PET-OMat-S (machine-learned potential) run on VAg (P4/nmm) finished: volume = 16 Å³ per atom
DFT-PBEsol run on Pb2MgS3 (P-3m1) finished: volume = 23 Å³ per atom
r2SCAN+D3(BJ)-ATM run on Ag3InGa2Te6 (C2) finished: volume = 31 Å³ per atom
DFT-PBEsol run on Hf3SiC (Pm-3m) finished: volume = 17 Å³ per atom
DFT-r2SCAN run on ordered Mg0.25Cd0.75S (P-43m), -2.4% biaxial strain in the (001) plane finished: volume = 24 Å³ per atom
DFT-HSE06 run on Ta2VC (P63/mmc) finished: volume = 14 Å³ per atom
rev-vdW-DF2 run on ZrNiCuAl (F-43m), +1.5% biaxial strain in the (001) plane finished: volume = 15 Å³ per atom
DFT-PBEsol run on YInP2O8 (I-4m2) finished: volume = 11 Å³ per atom